* CoGa₂Se₄ (I4̄2m), under biaxial strain of +0.75% in the (001) plane: DFT (PBEsol) highest zone-center phonon frequency of the computed cell 271.8 cm⁻¹, maximum spin magnetic moment on a single atom 2.030 Bohr magnetons, ΔE vs. the undeformed cell 0.559 meV/atom, average in-plane normal stress (+ tensile, − compressive) 0.514 GPa
* Ta₂W₂MoN₅ (P3m1): MS-PBEl formation enthalpy -0.38 eV/atom
* Ti4AgZn (P4/mmm): DFT (r2SCAN) unit cell dimension a 2.982 Å, lattice constant c 11.18 Å, mass density 6.090 g/cm³, mean nearest-neighbour distance 2.787 Å
* GaAl₂PAs₂ (I4̄m2): PET-MAD-S 1.6 (machine-learned potential) B_0 70 GPa